Computed values

- Al$_4$SrO$_7$ in C2/c: DD-RSH-CAM computed widest gap near the Fermi level 8.072 eV, computed gap between filled and empty levels 8.072 eV [experiment: Al4SrO7 (C2/c): optical gap = 5.11 eV (powder, doped with 15% Dy3+, combustion synthesis, UV absorption)]
- Al$_7$PAs$_6$ in R3m, neutral arsenic-site vacancy (V$_{As}$) (site 4 of 6), 42-atom cell: DFT-r2SCAN computed gap between filled and empty levels 0.000 eV